Calculated properties

r2SCAN+rVV10 run on cubic In3GaP4 (#215) finished: volume = 24.0 Å³ per atom
DFT (PBEsol) run on triclinic InGaAl2Sb4 (#1), Cm site ordering, fraction of unlike pairs = 46% finished: volume = 30.4 Å³ per atom